We ran r²SCAN on NiAl (CsCl prototype), Σ5 (310)[001] symmetric tilt GB, Sn on Ni site (solute replacing Ni at 1.2 Å from the GB plane, coverage of 1 atom per 0.78 nm²) (remark: not checked against measurements) and found that its segregation energy E_seg (zero: solute substituting in bulk NiAl, negative: bound) is -1.82 eV.